First-principles data

We ran DFT-LDA on VNb₂S₆ (No. 162) (remark: doubtful: it includes the strain energy of another functional's geometry) and found that its E_mix (ref. VS₂ and NbS₂, both P3̄m1) is 27.97 meV atom⁻¹.